| formula | space group | case | functional | maximum atomic moment m_max within PBEsol+U+V [μB] |
|---|---|---|---|---|
| Li5CoCl8 | #71 | element: Co | PBEsol+U+V (U and V by linear response) | 2.92 |
| CrMoO4 | #109 | element: Cr | PBEsol+U+V (U and V by linear response) | 2.50 |
| Rb3CrO(CO3)2 | Cmmm | element: Cr | PBEsol+U+V (U and V by linear response) | 2.29 |
| tetragonal CsAuCl3 perovskite | #139 | element: Au | PBEsol+U+V (U and V by linear response) | 0.00 |
| FeAlSb2O8 | #10 | element: Fe | PBEsol+U+V (U and V by linear response) | 3.95 |
| Cu2ZnO4 | Fd-3m | element: Cu | PBEsol+U+V (U and V by linear response) | 0.95 |
| NaCuCl3 | #62 | element: Cu | PBEsol+U+V (U and V by linear response) | 0.55 |
| CsMnBr3 | #221 | element: Mn | PBEsol+U+V (U and V by linear response) | 4.56 |
| MnB2O4 | I-4 | - | PBEsol+U+V (U and V by linear response) | 4.18 |
| BaFe2O4 | #182 | element: Fe | PBEsol+U+V (U and V by linear response) | 3.55 |
| Li2NiTcO4 | #10 | element: Tc | PBEsol+U+V (U and V by linear response) | 1.69 |
| Rb2NiMnCl6 | P4/mmm | element: Ni | PBEsol+U+V (U and V by linear response) | 4.45 |
| CoMnF4 | #65 | element: Mn | PBEsol+U+V (U and V by linear response) | 4.23 |
| IrBrF5 | P-1 | element: Ir | PBEsol+U+V (U and V by linear response) | 1.01 |
| MnFe2O4 | #74 | element: Mn | PBEsol+U+V (U and V by linear response) | 4.15 |
| CaFe2Cl6 | #162 | - | PBEsol+U+V (U and V by linear response) | 3.61 |
| Sr3Cu2Fe2O5S2 | #139 | element: Fe | PBEsol+U+V (U and V by linear response) | 3.67 |
| CuFeCl4 | #15 | element: Cu | PBEsol+U+V (U and V by linear response) | 3.59 |
| CaNiF5 | #15 | element: Ni | PBEsol+U+V (U and V by linear response) | 0.86 |
| FeSbO4 | #109 | element: Fe | PBEsol+U+V (U and V by linear response) | 3.92 |
| Rb2CuNiF6 | #5 | element: Cu | PBEsol+U+V (U and V by linear response) | 1.72 |
| CrSbO4 | #109 | element: Cr | PBEsol+U+V (U and V by linear response) | 2.46 |
| zinc-blende CoO | - | element: Co | PBEsol+U+V (U and V by linear response) | 2.47 |
| α-MnSO4 | - | - | PBEsol+U+V (U and V by linear response) | 4.23 |